{"formula": "CH3N(CH3)CH2CH2N(CH2)CH2 adsorbed on the Co/Si-terminated CoSi2(110) surface", "xc": "RPBE//rev-vdW-DF2", "remark": "the same calculation in rev-vdW-DF2 missed its lab check", "ΔE_f (vs. CH4(g), NH3(g), H2(g)) [eV]": 8.15}